Compound & Method & Remark & Energy at the lower step edge relative to the terrace [eV] \\
\hline
single Au atom adsorbed at the B step edge (triangular microfacet) of Mg(0001) & DFT-PBEsol & the adatom is metastable, as it's lower once it enters or rearranges the surface & -0.850 \\
a single Al adatom at a close-packed step of Ni(100) & RPBE & - & -0.489 \\